Calculated properties

formula, space group, system, theory, remark, result, experimental value
MgZnIn4O8 (magnesium zinc indium oxide), Amm2, -, DFT (r2SCAN), -, ρ_calc 6.854 g/cm3; mean nearest-neighbour distance 2.134 Å; unit-cell edge length a 10.33 Å; unit cell dimension b 3.078 Å; unit-cell edge length c 10.32 Å; mean bond length between the In site and its 6 nearest neighbours 2.187 Å, -
Fe3InCd2, P4/mmm, -, DFT (PBEsol), -, ρ_calc 9.067 g/cm3; mean nearest-neighbour distance 2.794 Å; unit-cell edge length a 2.798 Å; mean bond length between the In site and its 12 nearest neighbours 2.792 Å, -
Au5Al, P4/mmm, -, DFT (PBEsol), -, ρ_calc 16.83 g/cm3; mean nearest-neighbour distance 2.777 Å; unit-cell edge length a 3.354 Å; unit-cell edge length c 8.877 Å; mean bond length between the Au site and its 12 nearest neighbours 2.926 Å, -
InSeO3Cl, P21/m, -, DFT (PBEsol), -, "ρ_calc 4.266 g/cm3; mean nearest-neighbour distance 1.927 Å; unit-cell edge length a 5.091 Å; unit cell dimension b 6.785 Å; unit-cell edge length c 6.301 Å; ∠(a, c) of the conventional cell 97.44 degrees", -
Mn2Co5, R-3m, -, DFT (r2SCAN), -, ρ_calc 8.229 g/cm3; mean nearest-neighbour distance 2.495 Å; unit-cell edge length a 2.554 Å; unit-cell edge length c 43.35 Å; mean bond length between the Mn site and its 12 nearest neighbours 2.591 Å, -
intermetallic Rh4AuMg3, P4/mmm, -, DFT (r2SCAN), -, ρ_calc 9.449 g/cm3; mean nearest-neighbour distance 2.676 Å; unit-cell edge length a 4.391 Å; unit-cell edge length c 6.210 Å; mean bond length between the Mg site and its 8 nearest neighbours 2.680 Å, -
SrPdAuAsSb, P4/nmm, -, DFT (r2SCAN), -, ρ_calc 8.514 g/cm3; mean nearest-neighbour distance 2.821 Å; unit-cell edge length a 4.677 Å; unit-cell edge length c 10.48 Å; mean bond length between the Au site and its 5 nearest neighbours 2.652 Å, -
NbAg3, Fm-3m, -, DFT (r2SCAN), -, ρ_calc 10.01 g/cm3; mean nearest-neighbour distance 2.821 Å; unit-cell edge length a 6.515 Å; mean bond length between the Ag site and its 8 nearest neighbours 2.821 Å, -
Sb4GaAs5, I-4, -, DFT (r2SCAN), -, ρ_calc 5.554 g/cm3; mean nearest-neighbour distance 2.584 Å; unit-cell edge length a 8.641 Å; unit-cell edge length c 7.459 Å; mean bond length between the Sb site and its 4 nearest neighbours 2.867 Å, -
Ga3B3As4Bi2, P3m1, -, DFT (r2SCAN), -, ρ_calc 6.441 g/cm3; mean nearest-neighbour distance 2.273 Å; unit-cell edge length a 3.870 Å; unit-cell edge length c 19.07 Å; first-shell ⟨d⟩ at the Bi site 2.381 Å, -
GaNbO4, P2/c, -, DFT (r2SCAN), -, "ρ_calc 5.895 g/cm3; mean nearest-neighbour distance 1.920 Å; unit-cell edge length a 4.616 Å; unit cell dimension b 5.581 Å; unit-cell edge length c 4.957 Å; ∠(a, c) of the conventional cell 90.87 degrees", -
Na4Y2ScInTe8, C2/m, -, DFT (r2SCAN), -, "ρ_calc 4.888 g/cm3; mean nearest-neighbour distance 3.067 Å; unit-cell edge length a 15.09 Å; unit cell dimension b 8.709 Å; unit-cell edge length c 9.028 Å; ∠(a, c) of the conventional cell 123.9 degrees", -
intermetallic Mo2WAl, P4/mmm, -, DFT (r2SCAN), -, ρ_calc 10.78 g/cm3; mean nearest-neighbour distance 2.720 Å; unit-cell edge length a 3.274 Å; unit-cell edge length c 5.784 Å; mean bond length between the Mo site and its 14 nearest neighbours 2.909 Å, -
intermetallic IrSn, R-3m, -, DFT (r2SCAN), -, ρ_calc 14.41 g/cm3; mean nearest-neighbour distance 2.751 Å; unit-cell edge length a 3.175 Å; unit-cell edge length c 12.30 Å; closest interatomic contact involving iridium 2.751 Å, -
intermetallic WCo4, I4/m, -, DFT (r2SCAN), -, ρ_calc 12.05 g/cm3; mean nearest-neighbour distance 2.442 Å; unit-cell edge length a 5.633 Å; unit-cell edge length c 3.643 Å; mean bond length between the Co site and its 12 nearest neighbours 2.535 Å, -
Sr2ZrTiN4 (strontium zirconium titanium nitride), P4mm, -, hybrid DFT (HSE06), -, ρ_calc 4.921 g/cm3; mean nearest-neighbour distance 2.117 Å; unit-cell edge length a 3.946 Å; unit-cell edge length c 8.026 Å; first-shell ⟨d⟩ at the Sr site 3.008 Å, -
TiSe2, P63/mmc, -, r2SCAN+D3(BJ), -, ρ_calc 5.145 g/cm3; mean nearest-neighbour distance 2.567 Å; unit-cell edge length a 3.483 Å; unit-cell edge length c 12.65 Å; closest interatomic contact involving titanium 2.567 Å, "TiSe2 (hexagonal, P-3m1): density = 5.26 g/cm³"
intermetallic Co3Ni4Pt, P2/m, -, DFT (PBEsol), -, "ρ_calc 11.38 g/cm3; mean nearest-neighbour distance 2.433 Å; unit-cell edge length a 5.020 Å; unit cell dimension b 3.529 Å; unit-cell edge length c 5.568 Å; ∠(a, c) of the conventional cell 116.2 degrees", -
Cd3Hg2Se4Te, R3m, -, DFT (r2SCAN), -, ρ_calc 6.471 g/cm3; mean nearest-neighbour distance 2.675 Å; unit-cell edge length a 4.413 Å; unit-cell edge length c 53.95 Å; mean bond length between the Hg site and its 4 nearest neighbours 2.708 Å, -
intermetallic Nb2Os, P-3m1, -, DFT (r2SCAN), -, ρ_calc 12.68 g/cm3; mean nearest-neighbour distance 2.749 Å; unit-cell edge length a 4.469 Å; unit-cell edge length c 2.848 Å; mean bond length between the Nb site and its 14 nearest neighbours 2.958 Å, -
intermetallic ZrRuIr2, P4/mmm, -, DFT (r2SCAN), -, ρ_calc 15.50 g/cm3; mean nearest-neighbour distance 2.794 Å; unit-cell edge length a 3.958 Å; unit-cell edge length c 3.944 Å; mean bond length between the Zr site and its 12 nearest neighbours 2.796 Å, -
Sc3Y4BN8, P3m1, -, DFT (r2SCAN), -, ρ_calc 4.133 g/cm3; mean nearest-neighbour distance 2.055 Å; unit-cell edge length a 3.710 Å; unit-cell edge length c 20.67 Å; first-shell ⟨d⟩ at the Sc site 2.143 Å, -
Hg3PbTe4, P-43m, -, DFT (PBEsol), -, ρ_calc 7.277 g/cm3; mean nearest-neighbour distance 2.877 Å; unit-cell edge length a 6.702 Å; mean bond length between the Hg site and its 4 nearest neighbours 2.849 Å, -
SrLa2PbO6 (strontium lanthanum lead oxide), R-3, -, hybrid DFT (HSE06), -, ρ_calc 6.672 g/cm3; mean nearest-neighbour distance 2.244 Å; unit-cell edge length a 6.193 Å; unit-cell edge length c 15.03 Å; mean bond length between the Sr site and its 6 nearest neighbours 2.488 Å, -
P, Fmmm, 3 GPa, r2SCAN+D3(BJ), -, ρ_calc 3.694 g/cm3, "P (cubic P4, I-43m) at ambient pressure: density = 1820 kg/m³ (298 K)"
intermetallic CeFe2In3, P6/mmm, -, DFT (PBEsol), doubtful, ρ_calc 8.270 g/cm3; mean nearest-neighbour distance 2.794 Å; unit-cell edge length a 5.681 Å; unit-cell edge length c 4.283 Å; mean bond length between the In site and its 8 nearest neighbours 2.769 Å, -
Zr2MoSb (zirconium molybdenum antimonide), P4/mmm, -, DFT (r2SCAN), -, ρ_calc 8.162 g/cm3; mean nearest-neighbour distance 2.981 Å; unit-cell edge length a 3.635 Å; unit-cell edge length c 6.160 Å; mean bond length between the Mo site and its 10 nearest neighbours 2.990 Å, -
NaAgO2, Pmmm, -, hybrid DFT (HSE06), -, ρ_calc 5.095 g/cm3; mean nearest-neighbour distance 2.143 Å; unit-cell edge length a 2.886 Å; unit cell dimension b 3.295 Å; unit-cell edge length c 5.582 Å; mean bond length between the Na site and its 10 nearest neighbours 2.668 Å, -
C4H8N2O2Se, P-1, -, HSE06+D3, -, ρ_calc 1.925 g/cm3; mean nearest-neighbour distance 1.168 Å; unit-cell edge length a 5.916 Å; unit cell dimension b 7.122 Å; unit-cell edge length c 8.667 Å; mean bond length between the Se site and its 2 nearest neighbours 1.910 Å, -
CrVTiN3 (chromium vanadium titanium nitride), P3m1, -, DFT (PBEsol), not the ground state, ρ_calc 6.125 g/cm3; mean nearest-neighbour distance 2.044 Å; unit-cell edge length a 2.935 Å; unit-cell edge length c 7.006 Å; mean bond length between the Ti site and its 6 nearest neighbours 2.084 Å, -
InBN2, P3m1, -, r2SCAN+rVV10, -, ρ_calc 4.856 g/cm3; mean nearest-neighbour distance 1.883 Å; unit-cell edge length a 2.698 Å; unit-cell edge length c 25.01 Å; mean bond length between the In site and its 3 nearest neighbours 2.207 Å, -
RbErS2 (rubidium erbium sulfide), P63/mmc, -, DFT (PBEsol), -, ρ_calc 5.036 g/cm3; mean nearest-neighbour distance 2.860 Å; unit-cell edge length a 4.015 Å; unit-cell edge length c 14.97 Å; mean bond length between the Rb site and its 6 nearest neighbours 3.278 Å, -